Computed values

## EuCd2Sb2 (P-3m1)
SOGGA results
density of states within about 0.4 eV of the Fermi level: 1.320 states/eV per atom
spin polarisation near the Fermi level: 94.22 %
largest spin moment on one atom: 6.607 μB

## NbReS4 (P-1), bismuth dopant on a niobium site (Bi_Nb), 1/6 substitution
r2SCAN-L results
density of states within about 0.4 eV of the Fermi level: 0.310 states/eV per atom

## BaPtAuAs2 (Cmme)
r2SCAN meta-GGA results
density of states within about 0.4 eV of the Fermi level: 0.291 states/eV per atom

## PdNi5 (P-3m1), platinum dopant on a nickel site (Pt_Ni) (site 3 of 3), doped with 20% platinum
OFR2 results
density of states within about 0.4 eV of the Fermi level: 1.336 states/eV per atom
spin polarisation near the Fermi level: -59.24 %
net spin moment of the cell: 3.272 μB
largest spin moment on one atom: 0.779 μB

## Zr2VSi2 (P4/mbm), neutral vanadium-on-silicon antisite defect, supercell of 30 atoms
r2SCAN-L results
density of states within about 0.4 eV of the Fermi level: 0.777 states/eV per atom

## Ti5N (C2/c)
r2SCAN+rVV10 results
density of states within about 0.4 eV of the Fermi level: 0.811 states/eV per atom

## V5Rh4Pd (P4/mmm)
DFT (PBEsol) results
density of states within about 0.4 eV of the Fermi level: 1.051 states/eV per atom

## hexagonal tungsten monocarbide, vanadium dopant on a tungsten site, 1/18 substitution
vdW-DF2 results
density of states within about 0.4 eV of the Fermi level: 0.212 states/eV per atom

## Al4Zr2C5 (R-3m), ruthenium dopant on a zirconium site (Ru_Zr), 1/8 substitution
MS1 results
density of states within about 0.4 eV of the Fermi level: 0.208 states/eV per atom

## Fe5Co3B8 (Cm)
DFT (PBEsol) results
density of states within about 0.4 eV of the Fermi level: 0.732 states/eV per atom
spin polarisation near the Fermi level: -55.35 %
largest spin moment on one atom: 1.089 μB
energy of mixing from FeB and CoB in the Pnma structure: 18.88 meV/atom

## TiNb2Si3Ge3 (C2)
HSE06 hybrid DFT results
density of states within about 0.4 eV of the Fermi level: 0.230 states/eV per atom
shear modulus (Hill average): 135.9 GPa
Young's modulus (Hill average): 320.7 GPa
highest zone-centre vibration of the computed cell: 362.0 cm⁻¹
Poisson's ratio (Hill average): 0.180
longitudinal speed of sound in a polycrystal: 7.276 km/s

## SrMg9Y2 (C2/m), cadmium dopant on a magnesium site (Cd_Mg) (site 2 of 3), 1/27 substitution
r2SCAN meta-GGA results
density of states within about 0.4 eV of the Fermi level: 0.730 states/eV per atom

## Mg2LaAg (F-43m), neutral magnesium-on-lanthanum antisite defect (Mg_La), supercell of 64 atoms
r2SCAN+SOC results
density of states within about 0.4 eV of the Fermi level: 0.633 states/eV per atom

## Al5N4As (Cm), indium dopant on an aluminum site (In_Al) (next to 4 N), 1/15 substitution
SOGGA results
density of states within about 0.4 eV of the Fermi level: 0.090 states/eV per atom

## ZrMnZnCu3 (R3m)
DFT-LDA results
density of states within about 0.4 eV of the Fermi level: 0.898 states/eV per atom
spin polarisation near the Fermi level: -56.31 %
largest spin moment on one atom: 3.207 μB
magnetocrystalline anisotropy (positive for an easy axis): 0.008 meV/atom
magnetocrystalline anisotropy per volume (positive for an easy axis): 0.092 MJ/m³
orbital moment of the most magnetic element: 0.039 μB

## gamma2-Mn5Al8 (R3m)
r2SCAN+rVV10 results
density of states within about 0.4 eV of the Fermi level: 0.479 states/eV per atom
spin polarisation near the Fermi level: -24.72 %
largest spin moment on one atom: 3.375 μB